bare W(110) vs. a-Ta₂O₅ (4.7 OH/nm²), initial uptake of tetrakis(dimethylamido)hafnium after the inhibitor 3-hexyne (100 Pa; a full layer wherever it stays), precursor pressure of 10 Pa; transition-state theory on optB88-vdW//r2SCAN+rVV10 (no better than guessing on published processes) (remark: r2SCAN+rVV10 missed its lab check on sticking probabilities; first steps on ideal surfaces, not a film's selectivity; one patch of a glass that a learned potential made; the slab has a lower form; this approach missed its lab check on selectivity; uptake on Ta2O5 may be too high; uptake on W(110) is rough); log10 of the ratio of the uptake rate on W(110) to that on Ta₂O₅ at 150 °C: -20.1; log10 of the ratio of the uptake rate on W(110) to that on Ta₂O₅ at 250 °C: -18.3; log10 of the ratio of the uptake rate on W(110) to that on Ta₂O₅ at 350 °C: -17.1